We ran r2SCAN+rVV10 on monoclinic GdNpCl6 [No. 5] and found that its magnetic moment per atom is 0.0 Bohr magnetons per atom.